Calculations on the Hf_La–Y_La complex in hexagonal La2O3 (space group P-3m1) (O site (4 × La, 2.37–2.45 Å), q = +1) with r2SCAN (remark: such values missed their lab check, which had only other elements) yield an initial-state La 3d binding-energy shift from the perfect crystal (one atom 3.1 Å from the defect's centre) of 0.07 eV, an initial-state La 3d binding-energy shift from the perfect crystal (mean over 2 atoms 3.6 Å from the defect's centre) of 0.11 eV, an initial-state La 3d binding-energy shift from the perfect crystal (one atom 3.9 Å from the defect's centre) of 0.28 eV, an initial-state La 3d binding-energy shift from the perfect crystal (one atom 4.0 Å from the defect's centre) of 0.27 eV, an initial-state La 3d binding-energy shift from the perfect crystal (one atom 4.3 Å from the defect's centre) of 0.28 eV and an initial-state La 3d binding-energy shift from the perfect crystal (one atom 4.4 Å from the defect's centre) of 0.29 eV.